Computed values

With derived from a calculation of effective masses (r²SCAN on HSE06+D3's structure, without spin-orbit coupling), we obtain for GaSI [Pca2<sub>1</sub>] an electron effective mass averaged in the layer plane from r2SCAN of 0.57 m_0.

With r2SCAN, we obtain for β-barium fluorozirconate a clamped-ion dielectric permittivity ε(∞) of 2.45, a lowest optical phonon frequency ω<sub>opt</sub>(Γ) of -11 cm^-1 and a maximum zone-center phonon frequency with LO-TO splitting of 594 cm^-1.

Calculations on barium aluminum silicate [C2/c] with HSE06 yield a calculated minimum direct band gap of 6.66 eV and a volumetric mass density of 3.36 g cm⁻³. When BaAl2Si2O8 (C2/c) is measured, the density is 3.4 g/cm³ (celsian, from cell volume).

Calculations on ZnCdAg<sub>2</sub> [P4/mmm] with anisotropic Eliashberg theory in PBEsol yield an anisotropic Eliashberg T<sub>c</sub> of 0.0 K.

Calculations on Na<sub>3</sub>O<sub>3</sub>N [Amm2] with r2SCAN yield an atomic volume of 13.8 Å3/atom.

Calculations on Ni<sub>3</sub>Nb<sub>2</sub>S<sub>8</sub> [Pbam] with an independent-particle absorption spectrum (r²SCAN, shifted to HSE06's gap) (remark: by direct transitions alone, 0.24 eV above the indirect gap) yield a photon energy at α = 1 × 10⁴ cm⁻¹ of 1.07 eV.

Calculations on Hf<sub>3</sub>Cl<sub>10</sub> [C2/m] with derived from perturbation theory for the dielectric response (r²SCAN) yield a maximum principal refractive index n<sub>max</sub> of 2.59 and a largest principal component of the Born dynamical charge on hafnium of 8.33 e.

Calculations on elpasolite LuKCs<sub>2</sub>F<sub>6</sub> with r2SCAN yield a clamped-ion dielectric permittivity ε(∞) of 2.16, a lowest optical phonon frequency ω<sub>opt</sub>(Γ) of -33 cm^-1 and a maximum zone-center phonon frequency with LO-TO splitting of 499 cm^-1.

Calculations on BaRh2P2 [I4/mmm] with phonons alone in r²SCAN, at 300 K yield a r2SCAN electron mean free path at 300 K of 4.2 nm.

With r²SCAN+D4, we obtain for AlI<sub>2</sub>Br [C2/m] a heat of formation of -0.90 eV/atom.

With the Bethe-Salpeter equation (on r²SCAN's bands), we obtain for CsRbBr5Cl [Pmn21] a Bethe-Salpeter binding energy E<sub>b</sub> of the first singlet exciton of 2.055 eV, an energy of the first non-dark singlet exciton relative to the lowest singlet of 1262 meV and a singlet–triplet exchange splitting of the lowest exciton of 612.5 meV.

With r²SCAN+rVV10, we obtain for BiSrLiTe [I4/mmm] a volumetric mass density of 6.09 g cm⁻³, a ΔE vs. competing phases of 26 meV per atom, an atomization energy per atom of 3.36 eV/atom and a Fermi-level density of states of 0.17 per eV per atom.

Calculations on AsBrCl<sub>4</sub> [F-43m] with rev-vdW-DF2 yield a heat of formation of -0.29 eV/atom.

Calculations on LiGe [I4mm] with r2SCAN yield a volumetric mass density of 3.89 g cm⁻³, a ΔE vs. competing phases of 193 meV per atom, an atomization energy per atom of 2.84 eV/atom and a Fermi-level density of states of 0.27 per eV per atom. Experiment gives LiGe (I41/a) a density of 3.75 g/cm³.

Calculations on CuSb<sub>3</sub> [R-3m] with PBEsol with the coupling to phonons yield an electronic heat capacity coefficient γ<sub>el</sub> of 7.76 mJ/(mol K²).

With PBEsol, we obtain for CuLuSi [P6<sub>3</sub>/mmc] a heat of formation of -0.68 eV/atom.

Calculations on Nb<sub>2</sub>CsHO<sub>5</sub> [P4<sub>1</sub>2<sub>1</sub>2] (without spin polarization) with r2SCAN yield a heat of formation of -2.44 eV/atom.

With linear response in PBEsol, we obtain for Bi<sub>4</sub>Ac<sub>3</sub>Ra [Pm-3m] an electron-phonon coupling strength of 0.31.

Calculations on Be<sub>2</sub>Li<sub>2</sub>SbAs [P3m1] with r2SCAN yield a net magnetic moment μ of 0.00 μB/atom.

With PBEsol, harmonic, we obtain for InTi [P4/mmm] a PBEsol frequency of the lowest zone-center optical mode (imaginary given as negative) of 172 cm^-1, a PBEsol wavenumber of the highest mode at q = 0 with no LO-TO correction of 240 cm^-1, a minimum phonon wavenumber over wave vectors that double the unit cell (DFT-PBEsol, negative when imaginary) of 92 cm^-1, a largest imaginary phonon frequency from PBEsol (shown as negative, 0 if none) of 0 cm^-1, a PBEsol highest phonon frequency ω<sub>max</sub> of 275 cm^-1 and a PBEsol mean phonon frequency ⟨ω⟩ of 164 cm^-1.

Calculations on Cs2ZnSnO4 [C2] (temperature: 300) with Boltzmann equation in PET-MAD, on a structure that the potential relaxed and DFT didn't yield a mean frequency-normalised phonon linewidth at 300 K from MLIP-based Boltzmann transport of 9.4 %.

With r2SCAN, we obtain for Pb<sub>2</sub>InYb<sub>2</sub> [P4/mbm] a calculated energy band gap of 0.00 eV.

Calculations on K4S3Cl2 [Pmc21] with r²SCAN+rVV10 yield an atomic volume of 28.3 Å3/atom.

With HSE06, we obtain for diindium trisulfide [Pm] a calculated energy band gap of 2.01 eV. In experiments on In2S3 (β, I41/amd), the band gap is 2.0 eV.